Simulation summary

polar-face SiO2/4H-SiC structure with one Si atom near the interface replaced by B, in 4H-SiC, 1.5 Å from C-face SiO2/4H-SiC(000-1) interface 2, site coordinated by 4 C | HSE06 (remark: one site in one model; this method missed its lab check) | isotropic C-13 hyperfine coupling of the atom with the most spin (charge state 0) 113.5 MHz